α-quartz SiO2(0001) with 9.7 geminal silanols per nm², then modified (OH replaced by F: 6.3 per nm²), recoil ejection of SiF2 from the surface, kick along the outward normal to the group SiF2 as a whole, which has 2 Si-O bonds to the surface and whose Si lies 1.28 Å below the highest atom, 1.44 nm² cell at 0 K, one trajectory after a recoil of 17.77 eV; r²SCAN molecular dynamics (remark: may be off, as the trajectory didn't conserve energy well); kinetic energy of the SiF2 centre-of-mass motion normal to the surface after 7.51 fs 15.06 eV; kinetic energy of the SiF2 centre-of-mass motion normal to the surface after 16.49 fs 10.12 eV; kinetic energy of the SiF2 centre-of-mass motion normal to the surface after 26.23 fs 5.76 eV; kinetic energy of the SiF2 centre-of-mass motion normal to the surface after 42.73 fs 1.42 eV; kinetic energy of the SiF2 centre-of-mass motion normal to the surface after 84.73 fs 0.21 eV; kinetic energy of the SiF2 centre-of-mass motion normal to the surface after 200.23 fs 0.06 eV